Simulation summary

Q: What does r2SCAN meta-GGA give for CsIrTe$_2$ (R$\bar{3}$m)?
A: The lattice constant a is 4.160 Å, the c-axis lattice parameter is 24.82 Å, the ρ is 7.771 g cm⁻³, the average nearest-neighbour interatomic distance is 2.971 Å, the minimum first-shell distance around Ir is 2.713 Å and the distance from iridium to the furthest atom in its first coordination sphere is 2.713 Å.

Task: estimate the mBJ result for SrTaNO$_2$ (P4mm) (on the lattice of BaTaNO2).
Answer: calculated direct band gap 2.964 eV
In the lab, unstrained SrTaNO2 (perovskite, I4/mcm) shows an optical gap of 2.1 eV (powder, 298 K, diffuse reflectance onset).

Q: What does HSE06 hybrid DFT give for ordered Sn$_{0.4}$Si$_{0.2}$Ge$_{0.4}$ (R3m) (at 8 GPa)?
A: The calculated VBM–CBM gap is 0.00 eV.

Q: What does MS1 give for CuAuZnGeTe4 (I-4) (remark: doubtful: it includes the strain energy of another functional's geometry)?
A: The ΔH$_f$ is -0.16 eV/atom.

Task: estimate the optB86b-vdW result for ordered Ga$_{0.25}$Al$_{0.25}$In$_{0.5}$N (Pc) (remark: doubtful: it includes the strain energy of another functional's geometry).
Answer: mixing enthalpy with respect to Pmn21 GaAl$_3$N$_4$ and Pmn21 GaIn$_3$N$_4$ 3.579 meV/atom

Task: estimate the optB88-vdW result for Y2H2SeS3 (Pm) (-1.5% uniaxial strain along [010]).
Answer: elastic strain energy 1.162 meV/atom and stress along the uniaxial loading direction (positive for tension) -1.151 GPa

Task: estimate the DFT (PBEsol) result for SrAgSi3 (I4mm) (+1.2% biaxial strain in the (110) plane) (remark: without LO-TO splitting).
Answer: highest optical phonon frequency at Γ 346 cm⁻¹

Q: What does optB86b-vdW give for Zr$_2$RuHg (P4/mmm)?
A: The ΔH$_f$ is -0.40 eV/atom.

Task: estimate the PBEsol on HSE06 bands+SOC result for LiScPtSn (F$\bar{4}$3m).
Answer: isotropic average of the electron mobility at T = 300 K 21.43 cm²/Vs, electron mobility (strain-plane average, 300 K) 21.43 cm²/Vs, 300 K electron mobility, perpendicular to the plane of strain 21.43 cm²/Vs, directionally averaged hole mobility at 300 K 164.4 cm²/Vs, 300 K average hole mobility in the plane of the applied strain 164.4 cm²/Vs and μ$_h$ (300 K, perpendicular to the strained plane) 164.4 cm²/Vs

Task: estimate the TM result for CdNi$_2$Si$_2$ (I4/mmm).
Answer: ΔH$_f$ -0.22 eV/atom

Task: estimate the GFN1-xTB (tight binding) result for ordered Sn$_{0.125}$Si$_{0.875}$ (Cm) (+0.8% biaxial strain in the (001) plane).
Answer: calculated VBM–CBM gap 0.23 eV

Q: What does r2SCAN meta-GGA give for Lu3Ag2Al (P-3m1)?
A: The ΔH$_f$ is -0.36 eV/atom.

Q: What does r2SCAN meta-GGA give for iridium monosilicide (IrSi) (P4/nmm)?
A: The ρ is 13.22 g cm⁻³, the average nearest-neighbour interatomic distance is 2.408 Å, the lattice constant a is 3.237 Å, the c-axis lattice parameter is 5.279 Å and the mean bond length between the Ir site and its 6 nearest neighbours is 2.506 Å.
As measured, IrSi (Pnma) has a density of 13.1 g/cm³.

Task: estimate the WC result for ordered Hf$_{0.5}$Zr$_{0.5}$ZnCuAl (P$\bar{4}$m2).
Answer: volume per atom 15.1 A^3/atom

Task: estimate the HSE06 hybrid DFT result for SnCd4Se2Te3 (R3m).
Answer: volume per atom 26.6 A^3/atom

Q: What does r2SCAN meta-GGA give for ordered Ba$_{0.5}$Ca$_{0.5}$SO$_4$ (R$\bar{3}$)?
A: The volume per atom is 13.9 A^3/atom.